Computed values

DFT (r2SCAN) run on (110)-oriented LiLa₂₀Ag₃S₃₂ surface [No. 82] finished: specific surface energy = 0.61 J/m2